Simulation summary

## reduced-density amorphous InGaZnO<sub>4</sub> (ρ = 5.24 g cm⁻³), Zn atom (bonded to 3 O; to 4 O without the defect; 2.53 Å from the defect) at an O vacancy (charge +2; the missing O was bonded to 1 In and 3 Zn; nearest metals In at 2.2 Å, Zn at 2.3 Å, Zn at 2.4 Å, Zn at 2.5 Å and Ga at 3.6 Å)
r2SCAN meta-GGA results
remark: such values missed their lab check; a learned potential made the glass; includes a lasting rearrangement of the glass
quadrupole coupling C_Q of ⁶⁷Zn: 50.3 MHz
field-gradient asymmetry η: 0.18

## amorphous indium-zinc oxide (1:3 In:Zn), Zn atom (bonded to 4 O; 3.90 Å from the defect) (the higher in coupling of 2 such) at an O vacancy holding one H (charge -1; as H on metal; the missing O was bonded to 1 In and 3 Zn; nearest metals Zn at 1.5 Å, Zn at 2.0 Å, Zn at 2.1 Å, In at 2.1 Å and In at 3.5 Å)
LAK on r2SCAN geometries results
remark: such values missed their lab check; a learned potential made the glass; it may ionize in a larger cell; metals trap two of the electrons, and in HSE06 such forms are almost never as stable as charge +1
quadrupole coupling C_Q of ⁶⁷Zn: 20.9 MHz